Relaxed structures from a DFT study of these cases:
- a Ga vacancy with added H near the interface of Al2SiO5 on GaN(0001)
- a Ga vacancy near the interface of Al2SiO5 on GaN(0001)

They can include metastable forms and reference structures, such as a clean host or a free molecule. Learned potentials proposed many of the starting structures, and made any amorphous part.

A periodic cell (Al30Ga74H5N75O76Si15, charge +2), relaxed in r2SCAN:
275
Lattice="11.4785 0 0 -0.4415 11.47 0 0.5053 -0.5656 23.5528" pbc="T T T"
N 3.608 0.919 0.042
N 0.49 1.663 0.097
N 2.716 3.959 0.096
N 8.101 5.543 0.086
N 10.302 7.836 0.075
N 7.258 8.604 0.065
N 1.006 10.125 0.07
N 9.401 10.867 0.1
Ga 8.478 0.705 0.543
Ga 5.404 1.491 0.501
Ga 7.593 3.738 0.594
Ga 4.533 4.501 0.573
Ga 1.433 5.293 0.638
Ga 9.894 6.005 0.635
Ga 6.72 6.82 0.638
Ga 3.649 7.524 0.557
Ga 5.866 9.824 0.589
Ga 2.829 10.552 0.619
Ga 2.271 2.189 0.709
Ga 10.729 3.002 0.711
Ga 0.601 8.321 0.681
Ga 8.962 9.072 0.744
Ga -0.311 11.374 0.749
N 8.493 0.683 2.516
N 5.418 1.438 2.483
N 7.618 3.74 2.55
N 4.53 4.475 2.541
N 3.638 7.554 2.548
N 5.871 9.879 2.549
N 2.314 2.181 2.633
N 10.715 2.981 2.645
N 1.443 5.293 2.594
N 9.846 6.035 2.598
N 6.747 6.806 2.595
N 0.586 8.322 2.619
N 2.778 10.611 2.582
N 8.975 9.094 2.663
N -0.325 11.371 2.668
Ga 6.733 0.186 3.191
Ga 3.669 0.919 3.216
Ga 8.93 2.465 3.208
Ga 5.849 3.216 3.18
Ga 2.767 3.989 3.2
Ga 8.065 5.526 3.206
Ga 4.965 6.262 3.151
Ga 7.181 8.593 3.216
Ga 4.105 9.334 3.19
Ga 0.554 1.692 3.279
Ga 11.166 4.772 3.252
Ga 1.912 7.054 3.254
Ga 10.301 7.811 3.262
Ga 1.026 10.105 3.263
Ga 9.371 10.891 3.255
N 5.854 3.208 5.132
N 4.963 6.239 5.099
N 6.746 0.183 5.155
N 3.654 0.92 5.184
N 0.55 1.687 5.226
N 8.94 2.468 5.172
N 2.74 3.976 5.153
N 11.161 4.773 5.206
N 8.055 5.532 5.179
N 1.922 7.057 5.218
N 10.305 7.826 5.222
N 7.184 8.596 5.174
N 4.11 9.342 5.163
N 1.012 10.107 5.221
N 9.38 10.888 5.207
Ga 6.681 6.803 5.723
Ga 11.594 -0.099 5.848
Ga 8.499 0.691 5.824
Ga 5.414 1.444 5.808
Ga 2.327 2.201 5.825
Ga 10.709 2.981 5.806
Ga 7.598 3.737 5.781
Ga 4.513 4.472 5.799
Ga 1.464 5.268 5.82
Ga 9.822 6.04 5.809
Ga 3.726 7.535 5.768
Ga 8.952 9.094 5.816
Ga 5.863 9.876 5.804
Ga 2.785 10.603 5.833
Ga 0.605 8.322 5.862
N 4.463 4.371 7.686
N 6.529 6.937 7.689
N 3.955 7.56 7.735
N 11.583 -0.117 7.82
N 8.515 0.703 7.797
N 5.406 1.419 7.773
N 2.287 2.166 7.801
N 10.711 2.998 7.768
N 7.581 3.752 7.755
N 1.461 5.29 7.787
N 9.767 6.054 7.77
N 0.68 8.298 7.84
N 8.974 9.088 7.787
N 5.881 9.914 7.773
N 2.777 10.581 7.816
H 4.896 5.835 8.204
Ga 5.779 3.24 8.344
Ga 7.94 5.571 8.306
Ga 6.744 0.204 8.408
Ga 3.642 0.912 8.403
Ga 0.519 1.685 8.403
Ga 8.948 2.504 8.375
Ga 2.776 3.975 8.378
Ga 11.154 4.787 8.373
N 5.161 6.848 8.367
Ga 2.08 7.016 8.429
Ga 10.326 7.816 8.389
Ga 7.181 8.636 8.386
Ga 4.152 9.355 8.447
Ga 9.372 10.874 8.448
Ga 1.009 10.118 8.482
N 5.787 3.248 10.324
N 11.178 4.79 10.345
N 8.011 5.559 10.258
N 10.326 7.811 10.346
N 7.15 8.576 10.332
N 6.713 0.2 10.392
N 3.615 0.901 10.392
N 0.485 1.697 10.379
N 8.956 2.513 10.356
N 2.742 3.998 10.369
N 2.027 7.057 10.405
N 4.108 9.293 10.404
N 9.311 10.868 10.443
N 0.951 10.154 10.506
Ga 7.568 3.766 10.793
Ga 5.362 1.452 10.942
Ga 2.267 2.198 10.89
Ga 9.807 6.043 10.857
Ga 6.741 6.817 10.931
Ga 8.464 0.741 10.984
Ga 10.711 3.03 10.995
Ga 1.467 5.298 10.979
O 4.96 6.215 11.006
Ga 0.617 8.302 10.964
Ga 8.931 9.033 11.036
Ga 5.857 9.873 10.987
Ga 11.481 -0.046 11.093
Ga 4.467 4.413 11.102
Ga 2.778 10.58 11.077
Ga 3.691 7.607 11.248
H 8.954 8.706 12.53
O 7.437 3.806 12.671
O 9.713 5.636 12.717
O 8.246 1.134 12.849
O 5.36 1.731 12.837
O 2.173 2.097 12.755
O 6.992 6.609 12.809
O 0.95 8.044 12.789
O 5.822 9.739 12.814
O 3.112 10.232 12.825
O 11.001 0.505 12.939
O 11.092 3.241 12.912
O 4.078 4.105 12.932
O 1.299 5.491 12.904
O 3.853 7.294 13.22
Al 6.98 2.25 13.408
Al 8.06 5.294 13.382
Al 11.189 4.93 13.461
Al 0.583 1.853 13.565
Al 3.759 2.087 13.654
Al 2.22 6.722 13.909
Al 5.666 7.123 13.909
Al 9.468 0.413 13.958
O 8.164 10.302 14.029
Si 0.37 8.7 14.171
Si 6.528 9.97 14.211
O 0.955 10.198 14.233
Si 2.595 10.607 14.293
Si 4.213 4.654 14.462
O 10.296 8.444 14.459
O 3.272 0.699 14.572
O 5.49 5.577 14.723
O 6.786 8.381 14.746
Al 8.697 8.863 14.945
O 8.442 5.013 15.027
O 7.098 2.484 15.07
O 4.022 3.151 15.136
O 2.95 5.494 15.131
O 1.133 7.568 15.138
O 11.106 5.314 15.218
O 0.721 1.829 15.256
O 5.93 10.954 15.296
O 9.604 0.892 15.574
O 3.189 9.881 15.612
Si 9.672 4.91 16.003
Al 1.08 0.786 16.547
Al 0.083 6.817 16.527
O 8.799 9.402 16.522
Si 6.63 2.53 16.564
O 10.033 3.45 16.663
O 5.267 1.636 16.811
Al 3.558 2.451 16.832
O 0.696 10.546 16.757
O 1.886 3.523 16.948
Al 6.156 -0.058 16.959
Al 2.837 5.103 17.029
O 9.727 6.227 16.991
O 2.728 0.915 17.239
Al 9.451 1.488 17.169
Al 2.823 10.585 17.188
O 6.732 3.928 17.286
Al 0.24 3.261 17.439
O 1.494 6.211 17.424
O 7.553 1.38 17.453
O 11.244 8.181 17.559
O 3.918 6.628 17.681
O 11.353 1.448 17.824
O 4.088 3.936 17.752
O 6.766 6.833 17.794
O 6.709 10.13 17.934
Si 0.482 9.512 17.985
Si 8.318 9.741 17.989
O 4.386 10.813 18.038
O 2.122 9.148 18.18
Al 8.478 6.735 18.325
O 9.418 -0.201 18.374
Si 5.343 6.91 18.533
Al 2.435 7.392 18.451
Al 5.623 4.11 18.635
O 11.31 4.115 18.895
O 8.593 8.432 18.887
O 9.178 2.495 18.997
O 8.832 5.239 19.245
Al 5.435 10.014 19.235
O 11.381 10.338 19.211
Al 10.864 0.271 19.267
O 4.933 8.305 19.261
Al 7.578 1.725 19.424
Si 9.81 4.007 19.483
O 6.242 2.821 19.644
O 5.4 5.606 19.564
O 2.086 6.969 20.045
O 7.055 0.145 20.058
O 10.727 0.95 20.935
O 10.207 3.686 21.099
O 5.346 10.005 21.083
O 7.835 2.12 21.262
O 1.464 2.566 21.32
O 2.341 4.734 21.312
O 9.387 7.274 21.319
O 8.036 9.839 21.329
O 1.782 -0.374 21.354
O 4.667 2.688 21.416
O 6.36 7.513 21.354
O 2.93 9.018 21.394
Si 6.308 2.979 21.511
O 6.748 4.522 21.497
Al 5.687 5.888 21.531
O 0.271 6 21.456
Si 2.439 6.364 21.493
O 4.069 6.679 21.515
O 0.234 8.642 21.463
Si 6.753 10.78 21.503
Al 0.493 4.22 21.59
Al 4.61 8.434 21.584
Al 9.535 2.127 21.695
Al 7.944 8.13 21.722
Al 0.886 0.997 21.797
Al 3.089 3.222 21.799
Si 1.524 9.579 21.846
Si 10.88 7.299 21.864
H 4.05 0.342 22.574
H 8.552 4.994 22.618
H 9.915 10.225 22.634
N 7.201 -0.343 23.263
N 6.369 2.679 23.394
N 2.326 6.517 23.378
N 9.499 1.928 23.526
N 11.694 4.155 23.516
N 5.496 5.712 23.543
N 4.645 8.735 23.525

A periodic cell (Al30Ga74H5N75O76Si15, charge +3, net moment 1 μB), relaxed in r2SCAN:
275
Lattice="11.4785 0 0 -0.4415 11.47 0 0.5053 -0.5656 23.5528" pbc="T T T"
N 3.611 0.927 0.04
N 0.493 1.671 0.099
N 2.719 3.966 0.099
N 8.105 5.55 0.089
N 10.306 7.843 0.076
N 7.262 8.611 0.064
N 1.008 10.131 0.07
N 9.404 10.874 0.099
Ga 8.481 0.712 0.536
Ga 5.407 1.497 0.493
Ga 3.651 7.532 0.545
Ga 7.596 3.746 0.59
Ga 4.537 4.507 0.567
Ga 1.436 5.302 0.633
Ga 9.898 6.012 0.631
Ga 6.725 6.829 0.63
Ga 5.871 9.833 0.577
Ga 2.832 10.559 0.607
Ga 2.273 2.195 0.703
Ga 10.732 3.01 0.707
Ga 0.605 8.328 0.677
Ga 8.967 9.079 0.737
Ga -0.308 11.38 0.743
N 8.498 0.692 2.515
N 5.421 1.444 2.482
N 4.532 4.48 2.546
N 3.641 7.563 2.549
N 5.876 9.889 2.544
N 2.316 2.186 2.632
N 10.719 2.99 2.646
N 7.622 3.748 2.554
N 1.445 5.3 2.597
N 9.848 6.043 2.601
N 6.751 6.815 2.597
N 0.589 8.328 2.621
N 2.779 10.618 2.577
N 8.98 9.102 2.661
N -0.322 11.377 2.667
Ga 4.968 6.271 3.128
Ga 6.739 0.194 3.179
Ga 3.671 0.924 3.204
Ga 8.935 2.472 3.201
Ga 5.854 3.219 3.166
Ga 2.765 3.993 3.185
Ga 11.168 4.78 3.247
Ga 8.069 5.535 3.199
Ga 1.915 7.062 3.248
Ga 7.186 8.605 3.199
Ga 4.11 9.346 3.171
Ga 9.375 10.899 3.248
Ga 0.555 1.697 3.27
Ga 10.304 7.819 3.256
Ga 1.028 10.112 3.255
N 5.855 3.211 5.133
N 4.966 6.247 5.096
N 6.752 0.194 5.15
N 3.656 0.923 5.18
N 0.55 1.693 5.223
N 8.942 2.479 5.172
N 2.742 3.978 5.154
N 11.164 4.782 5.208
N 8.052 5.546 5.19
N 1.933 7.066 5.226
N 10.309 7.833 5.223
N 7.187 8.611 5.167
N 4.118 9.357 5.154
N 1.015 10.112 5.218
N 9.382 10.896 5.206
Ga 4.515 4.474 5.726
Ga 6.686 6.828 5.692
Ga 3.734 7.559 5.734
Ga 11.596 -0.095 5.84
Ga 8.505 0.701 5.818
Ga 5.416 1.441 5.792
Ga 2.324 2.197 5.809
Ga 10.712 2.989 5.801
Ga 7.603 3.745 5.774
Ga 1.465 5.276 5.813
Ga 9.826 6.05 5.806
Ga 8.958 9.102 5.807
Ga 5.869 9.891 5.79
Ga 2.784 10.607 5.822
Ga 0.607 8.33 5.858
N 4.454 4.336 7.673
N 6.454 6.94 7.69
N 4.021 7.527 7.729
N 11.586 -0.115 7.816
N 8.517 0.713 7.793
N 5.399 1.425 7.764
N 2.297 2.164 7.794
N 10.719 3.006 7.766
N 7.578 3.763 7.754
N 1.47 5.296 7.786
N 9.764 6.06 7.771
N 0.683 8.299 7.84
N 8.967 9.086 7.783
N 5.881 9.927 7.765
N 2.78 10.571 7.81
H 4.706 5.277 8.058
Ga 7.946 5.574 8.32
N 5.142 6.794 8.278
Ga 6.751 0.216 8.408
Ga 3.642 0.902 8.408
Ga 0.518 1.685 8.404
Ga 8.958 2.51 8.378
Ga 5.819 3.2 8.361
Ga 2.72 3.952 8.398
Ga 11.15 4.795 8.377
Ga 2.069 7.022 8.447
Ga 10.326 7.82 8.394
Ga 7.18 8.664 8.388
Ga 4.164 9.375 8.448
Ga 9.373 10.88 8.447
Ga 1.007 10.118 8.486
N 5.79 3.264 10.32
N 11.186 4.798 10.345
N 8.017 5.569 10.264
N 10.328 7.817 10.347
N 7.145 8.579 10.325
N 6.715 0.212 10.387
N 3.62 0.905 10.391
N 0.493 1.705 10.375
N 8.961 2.521 10.355
N 2.752 4.008 10.367
N 2.034 7.066 10.412
N 4.115 9.296 10.396
N 9.313 10.875 10.438
N 0.953 10.161 10.503
Ga 7.578 3.773 10.804
Ga 5.364 1.461 10.949
Ga 2.273 2.202 10.899
Ga 9.818 6.05 10.869
Ga 8.47 0.749 10.989
Ga 10.719 3.037 11.001
Ga 1.47 5.306 10.993
O 4.972 6.247 10.967
Ga 6.763 6.826 10.966
Ga 0.617 8.311 10.972
Ga 8.934 9.042 11.035
Ga 5.86 9.885 10.992
Ga 11.483 -0.039 11.097
Ga 4.478 4.439 11.111
Ga 2.778 10.582 11.08
Ga 3.69 7.624 11.277
H 8.934 8.706 12.525
O 7.438 3.808 12.673
O 9.716 5.633 12.721
O 8.251 1.137 12.848
O 5.364 1.741 12.832
O 2.182 2.107 12.755
O 6.993 6.605 12.828
O 0.943 8.037 12.788
O 5.83 9.753 12.812
O 3.11 10.193 12.817
O 11.005 0.511 12.933
O 11.1 3.243 12.908
O 4.089 4.133 12.927
O 1.303 5.489 12.908
O 3.859 7.289 13.225
Al 6.985 2.251 13.415
Al 8.066 5.289 13.4
Al 11.193 4.929 13.474
Al 0.59 1.855 13.567
Al 3.762 2.075 13.662
Al 2.223 6.716 13.925
Al 5.671 7.123 13.939
Al 9.474 0.416 13.963
O 8.17 10.305 14.032
Si 0.364 8.694 14.17
Si 6.533 9.979 14.214
O 0.954 10.191 14.224
Si 2.596 10.585 14.287
O 10.288 8.441 14.448
Si 4.218 4.655 14.468
O 3.282 0.675 14.55
O 5.496 5.575 14.741
O 6.785 8.39 14.751
O 8.452 5.004 15.038
Al 8.701 8.87 14.958
O 7.102 2.491 15.073
O 4.021 3.147 15.128
O 2.955 5.494 15.137
O 1.129 7.566 15.137
O 11.111 5.312 15.224
O 0.739 1.829 15.252
O 5.933 10.967 15.293
O 9.614 0.905 15.574
O 3.19 9.864 15.607
Si 9.682 4.909 16.017
Al 0.086 6.82 16.539
O 8.81 9.412 16.531
Al 1.087 0.793 16.551
Si 6.64 2.538 16.57
O 10.048 3.453 16.681
O 5.277 1.647 16.814
Al 3.567 2.457 16.841
O 0.7 10.552 16.753
Al 6.164 -0.05 16.961
O 1.894 3.526 16.963
Al 2.844 5.109 17.04
O 9.734 6.232 16.996
O 2.741 0.916 17.228
Al 9.463 1.496 17.174
Al 2.83 10.585 17.18
O 6.747 3.937 17.289
O 1.5 6.216 17.428
O 7.563 1.388 17.455
Al 0.252 3.269 17.469
O 11.248 8.189 17.56
O 4.102 3.946 17.747
O 3.923 6.636 17.682
O 11.363 1.455 17.831
O 6.77 6.843 17.796
O 6.715 10.137 17.935
Si 0.487 9.52 17.984
Si 8.324 9.75 17.997
O 4.391 10.816 18.031
O 2.128 9.155 18.177
Al 8.481 6.743 18.331
O 9.425 -0.192 18.379
Si 5.347 6.918 18.536
Al 2.44 7.402 18.451
Al 5.636 4.121 18.635
O 11.318 4.125 18.922
O 8.596 8.44 18.895
O 9.185 2.503 19.008
O 8.834 5.247 19.25
Al 5.437 10.022 19.234
O 11.39 10.346 19.212
Al 10.871 0.276 19.273
O 4.934 8.312 19.269
Al 7.584 1.732 19.425
Si 9.811 4.016 19.495
O 6.249 2.83 19.647
O 5.404 5.614 19.567
O 2.092 6.978 20.044
O 7.06 0.152 20.056
O 10.73 0.956 20.941
O 10.204 3.698 21.113
O 5.35 10.014 21.083
O 7.836 2.123 21.268
O 1.468 2.574 21.323
O 2.346 4.74 21.313
O 9.392 7.274 21.322
O 8.042 9.847 21.331
O 1.787 -0.365 21.357
O 4.672 2.691 21.421
O 6.363 7.519 21.356
O 2.933 9.024 21.396
Si 6.312 2.985 21.509
O 6.751 4.528 21.503
Al 5.69 5.894 21.526
O 0.286 6.011 21.462
Si 2.438 6.37 21.491
O 4.071 6.684 21.522
O 0.234 8.651 21.463
Si 6.758 10.787 21.499
Al 0.497 4.227 21.584
Al 4.614 8.439 21.573
Al 9.537 2.133 21.695
Al 7.949 8.136 21.715
Al 0.889 1.005 21.797
Al 3.094 3.228 21.798
Si 1.527 9.587 21.843
Si 10.885 7.307 21.863
H 4.053 0.351 22.572
H 8.557 5 22.62
H 9.919 10.233 22.632
N 7.205 -0.337 23.262
N 6.372 2.686 23.399
N 2.329 6.524 23.382
N 9.502 1.936 23.529
N 11.698 4.163 23.518
N 5.5 5.718 23.549
N 4.649 8.742 23.523

A periodic cell (Al30Ga74H5N75O76Si15, charge +1, net moment 1 μB), relaxed in r2SCAN:
275
Lattice="11.4785 0 0 -0.4415 11.47 0 0.5053 -0.5656 23.5528" pbc="T T T"
N 3.612 0.922 0.032
N 0.494 1.665 0.087
N 2.719 3.963 0.088
N 8.105 5.545 0.076
N 10.306 7.838 0.064
N 7.262 8.607 0.057
N 1.011 10.127 0.06
N 9.405 10.87 0.09
Ga 8.482 0.708 0.541
Ga 5.408 1.494 0.499
Ga 7.597 3.741 0.591
Ga 4.537 4.504 0.571
Ga 1.436 5.295 0.635
Ga 9.898 6.007 0.631
Ga 6.725 6.822 0.635
Ga 3.654 7.527 0.557
Ga 5.87 9.826 0.588
Ga 2.834 10.555 0.616
Ga 2.275 2.191 0.705
Ga 10.733 3.004 0.707
Ga 0.604 8.323 0.675
Ga 8.966 9.075 0.739
Ga -0.307 11.376 0.744
N 8.497 0.686 2.509
N 5.422 1.441 2.475
N 7.621 3.742 2.542
N 4.534 4.478 2.534
N 3.642 7.556 2.541
N 5.875 9.882 2.542
N 2.317 2.184 2.625
N 10.719 2.984 2.637
N 1.446 5.295 2.586
N 9.85 6.037 2.588
N 6.751 6.809 2.587
N 0.589 8.324 2.609
N 2.781 10.613 2.574
N 8.979 9.096 2.654
N -0.321 11.373 2.659
Ga 6.738 0.189 3.189
Ga 3.673 0.922 3.214
Ga 8.934 2.468 3.207
Ga 5.853 3.218 3.179
Ga 2.771 3.991 3.199
Ga 8.069 5.528 3.205
Ga 4.969 6.264 3.152
Ga 7.185 8.595 3.216
Ga 4.108 9.337 3.19
Ga 0.558 1.694 3.278
Ga 11.169 4.775 3.251
Ga 1.915 7.056 3.253
Ga 10.304 7.813 3.26
Ga 1.029 10.107 3.261
Ga 9.375 10.894 3.254
N 6.749 0.186 5.149
N 5.858 3.21 5.127
N 2.744 3.979 5.147
N 4.967 6.241 5.096
N 3.658 0.923 5.177
N 0.553 1.689 5.221
N 8.944 2.47 5.167
N 11.164 4.775 5.201
N 8.059 5.535 5.173
N 1.925 7.06 5.211
N 10.307 7.827 5.214
N 7.187 8.598 5.169
N 4.114 9.345 5.157
N 1.015 10.109 5.213
N 9.384 10.89 5.202
Ga 6.686 6.805 5.726
Ga 8.503 0.693 5.826
Ga 5.418 1.446 5.808
Ga 2.33 2.204 5.827
Ga 10.712 2.983 5.809
Ga 7.602 3.74 5.783
Ga 4.516 4.473 5.8
Ga 1.466 5.271 5.822
Ga 9.826 6.043 5.812
Ga 3.729 7.538 5.769
Ga 8.956 9.096 5.818
Ga 5.867 9.879 5.806
Ga 2.788 10.607 5.833
Ga 11.598 -0.097 5.851
Ga 0.606 8.325 5.862
N 4.465 4.37 7.685
N 6.529 6.943 7.688
N 3.962 7.565 7.731
N 11.585 -0.114 7.821
N 8.518 0.706 7.796
N 5.409 1.421 7.77
N 2.288 2.168 7.799
N 10.714 3 7.768
N 7.583 3.757 7.754
N 1.464 5.292 7.785
N 9.771 6.057 7.771
N 0.68 8.302 7.836
N 8.977 9.091 7.785
N 5.883 9.918 7.771
N 2.779 10.586 7.81
H 4.897 5.838 8.198
Ga 5.784 3.241 8.347
Ga 7.944 5.576 8.31
Ga 6.747 0.207 8.411
Ga 3.644 0.915 8.406
Ga 0.522 1.687 8.41
Ga 8.95 2.506 8.379
Ga 2.778 3.976 8.381
Ga 11.158 4.79 8.377
N 5.161 6.85 8.36
Ga 2.081 7.022 8.431
Ga 10.329 7.82 8.394
Ga 7.185 8.64 8.388
Ga 4.153 9.361 8.448
Ga 1.013 10.119 8.487
Ga 9.376 10.875 8.455
N 5.791 3.248 10.327
N 8.015 5.562 10.264
N 7.155 8.578 10.332
N 6.716 0.202 10.396
N 3.618 0.905 10.395
N 0.486 1.697 10.387
N 8.958 2.515 10.36
N 2.744 3.996 10.373
N 11.182 4.791 10.352
N 2.031 7.057 10.408
N 10.331 7.813 10.354
N 4.113 9.297 10.406
N 0.959 10.155 10.511
N 9.316 10.868 10.455
Ga 7.571 3.767 10.794
Ga 5.365 1.453 10.945
Ga 2.267 2.197 10.896
Ga 9.812 6.045 10.86
Ga 6.743 6.821 10.934
Ga 8.467 0.743 10.987
Ga 10.713 3.031 11.001
Ga 1.472 5.3 10.983
O 4.966 6.214 11.015
Ga 0.625 8.304 10.967
Ga 8.935 9.033 11.042
Ga 5.861 9.874 10.987
Ga 11.488 -0.048 11.107
Ga 4.469 4.414 11.101
Ga 2.784 10.582 11.078
Ga 3.697 7.608 11.247
H 8.93 8.693 12.538
O 7.439 3.812 12.677
O 9.718 5.648 12.728
O 5.359 1.734 12.846
O 2.171 2.106 12.768
O 6.998 6.615 12.818
O 0.973 8.053 12.802
O 5.827 9.749 12.818
O 3.127 10.265 12.835
O 8.245 1.141 12.858
O 11.089 3.248 12.929
O 4.079 4.106 12.942
O 1.303 5.497 12.917
O 11.003 0.514 12.964
O 3.863 7.301 13.241
Al 6.979 2.256 13.408
Al 8.064 5.301 13.382
Al 11.194 4.938 13.464
Al 0.581 1.864 13.578
Al 3.76 2.103 13.656
Al 2.225 6.735 13.908
Al 5.668 7.129 13.911
Al 9.468 0.423 13.962
O 8.168 10.311 14.035
Si 0.384 8.711 14.176
Si 6.533 9.976 14.212
O 0.968 10.21 14.244
Si 2.605 10.628 14.301
Si 4.217 4.663 14.467
O 10.309 8.457 14.463
O 3.268 0.721 14.594
O 5.495 5.583 14.733
O 6.795 8.388 14.75
Al 8.703 8.867 14.935
O 8.438 5.023 15.031
O 7.1 2.485 15.074
O 4.029 3.161 15.146
O 2.953 5.5 15.14
O 1.139 7.578 15.15
O 11.109 5.319 15.228
O 0.712 1.847 15.277
O 5.933 10.958 15.3
O 9.602 0.889 15.584
O 3.197 9.9 15.622
Si 9.67 4.915 16.002
Al 1.078 0.781 16.548
Al 0.088 6.818 16.525
O 8.807 9.395 16.52
Si 6.625 2.531 16.564
O 10.025 3.449 16.654
O 5.264 1.637 16.814
Al 3.554 2.452 16.83
O 0.69 10.543 16.76
O 1.891 3.526 16.944
Al 6.156 -0.056 16.959
Al 2.839 5.105 17.026
O 9.726 6.23 16.993
Al 9.447 1.494 17.172
Al 2.827 10.592 17.198
O 2.722 0.916 17.253
O 6.728 3.929 17.287
Al 0.24 3.254 17.409
O 1.497 6.211 17.427
O 7.547 1.38 17.456
O 11.251 8.173 17.572
O 3.92 6.632 17.683
O 11.351 1.446 17.825
O 4.084 3.935 17.761
O 6.769 6.834 17.793
O 6.711 10.128 17.929
Si 0.483 9.51 17.989
Si 8.32 9.739 17.983
O 4.39 10.82 18.047
O 2.125 9.151 18.185
Al 8.48 6.735 18.323
O 9.416 -0.203 18.375
Si 5.346 6.911 18.532
Al 2.434 7.392 18.451
Al 5.62 4.11 18.636
O 11.31 4.112 18.869
O 8.593 8.433 18.885
O 9.178 2.494 18.986
O 8.835 5.237 19.242
Al 5.443 10.017 19.236
O 11.379 10.337 19.213
Al 10.864 0.272 19.262
O 4.94 8.309 19.258
Al 7.578 1.725 19.419
Si 9.817 4.005 19.469
O 6.244 2.82 19.642
O 5.404 5.608 19.562
O 2.088 6.972 20.046
O 7.053 0.145 20.052
O 10.73 0.951 20.929
O 10.215 3.682 21.084
O 5.351 10.006 21.081
O 1.785 -0.373 21.344
O 7.841 2.12 21.254
O 1.469 2.568 21.311
O 2.343 4.737 21.305
O 9.39 7.283 21.308
O 6.366 7.515 21.346
O 8.039 9.844 21.32
O 4.669 2.695 21.408
O 0.259 5.995 21.442
O 2.937 9.023 21.384
Si 6.312 2.981 21.509
O 6.755 4.523 21.488
Al 5.695 5.89 21.531
Si 2.45 6.366 21.491
O 4.077 6.681 21.506
O 0.242 8.639 21.453
Si 6.757 10.784 21.501
Al 0.496 4.223 21.587
Al 4.615 8.436 21.581
Al 9.54 2.128 21.689
Al 7.947 8.135 21.718
Al 0.891 0.999 21.791
Al 3.091 3.226 21.795
Si 1.53 9.58 21.84
Si 10.882 7.299 21.856
H 4.055 0.344 22.565
H 8.554 4.997 22.608
H 9.919 10.229 22.623
N 7.205 -0.339 23.255
N 6.372 2.682 23.385
N 2.33 6.52 23.367
N 9.503 1.931 23.518
N 11.698 4.157 23.507
N 5.5 5.715 23.534
N 4.65 8.736 23.517
